Computed values

With r2SCAN meta-GGA, we obtain for a neutral Al vacancy (site 1 of 3) in Sc4Al3N7 (Cm) (42-atom cell) an average nearest-neighbor outward relaxation at the defect site of 0.162 angstrom and a maximum change in position of a host atom of 0.195 angstrom. Calculations on an atomically thin sheet of ordered HfS1.4Se0.6 with r2SCAN+rVV10 yield a valence band maximum below the vacuum level of 6.3 eV. With PBEsol+SOC, we obtain for Rb2KVOF5 (I4mm, #107) a maximum atom-resolved spin moment of 0.990 μB and a maximum on-site orbital magnetic moment (absolute value) of 0.026 μB. With r2SCAN+SOC, we obtain for a neutral vacancy on the Hf sublattice (6-fold site) in Hf2Pd (Fd-3m, #227) (24 atoms/cell) an average DOS within approximately ±0.4 eV of the Fermi level of 1.009 states/eV per atom. Calculations on the (10-11) surface of Nb6Cr7 (R-3m) (8.3 Å film) with HSE06 hybrid DFT (remark: doubtful: it includes the strain energy of another functional's geometry) yield a γ_surf of 3.0 J m-2. With MACE-MPA-0 (machine-learned potential), we obtain for Ta4Nb3N7 (P-6m2, #187) a formation enthalpy of -1.1 eV per atom. Calculations on the (010) Pb2CdSe2Te surface (Immm, #71) (6.1 Å thick) with r2SCAN+rVV10+SOC yield an EA of 3.8 eV. Calculations on the (111) Ag3Te surface (Pm-3m, #221) (9.8 Å thick) with DFT (PBEsol) yield a calculated electronic band gap of 0.0 eV.